Simulation summary

DFT (r2SCAN) gives Σ3 [1-10]((55-7)/(-1-13)) asymmetric tilt GB of fcc Al (remark: not checked against measurements) a work of cleaving the perfect crystal on the boundary's planes of 2.09 J/m².
r²SCAN with HSE06 band edges predicts that the point defect B_O in monoclinic hafnium(IV) oxide (4e Wyckoff site with mixed coordination by hafnium (3) and oxygen (1), ⟨d⟩ = 2.19 Å over all neighbours) (remark: a charge may not be stable; the host's gap may be too narrow) has a transition level above valence band (+1/0) of 4.30 eV, a transition level below conduction band (+1/0) of 1.39 eV, a transition level above valence band (0/-1) of 4.50 eV, a transition level below conduction band (0/-1) of 1.19 eV, a transition level above valence band (-1/-2) of 4.64 eV and a transition level below conduction band (-1/-2) of 1.04 eV.